Compound; Space group; Case; Theory; Result
W₂Mo₂SeTe₇; Pm, #6; antimony atom occupying a tellurium lattice site (site 5 of 7), 1-in-14 replacement; r²SCAN+D3(BJ); "lattice parameter along the a axis 6.243 Å; b-axis lattice constant 3.464 Å; lattice constant c 13.77 Å; average distance from the dopant site to its 3 nearest neighbors 2.736 Å; relative change in volume per atom -2.057 %"
NaNbSeS; P-6m2, #187; -; PET-MAD-S 1.6 (machine-learned potential); heat of formation -1.32 eV atom⁻¹